Simulation summary

Sc2InN (space group P63/mmc)
functional: DFT-r2SCAN
electronic DOS at the Fermi energy: 0.54 per eV per atom

Al1 F5 Ni1 (space group Immm)
functional: r²SCAN+U
electron density-of-states effective mass: 36 m_0
effective density of states in the conduction band at 300 K: 5.5e+21 cm⁻³
CB1–CB2 separation within the CBM spin channel: 0.34 eV
hole mass: 7.7 m_0
hole density-of-states effective mass: 8.9 m_0
effective density of states for holes at T = 300 K: 6.6e+20 cm⁻³